HSE12s gives Al4CuRu in C2/m, #12 an average DOS within approximately ±0.2 eV of the Fermi level of 0.181 states/eV per atom.
MN12-L gives Re3Ir in Pm-3m an average DOS within approximately ±0.2 eV of the Fermi level of 0.699 states/eV per atom and an average Fermi velocity of 5.793 10⁵ m/s.
DFT-LDA gives RhTi2 in I4/mmm, #139 (ε_[001] = +1.5%, uniaxial) an average DOS within approximately ±0.2 eV of the Fermi level of 0.488 states/eV per atom and an average Fermi velocity of 4.049 10⁵ m/s.
DFT-LDA predicts that PdCoSi2 in Pmc21, #26 has an average DOS within approximately ±0.2 eV of the Fermi level of 0.290 states/eV per atom.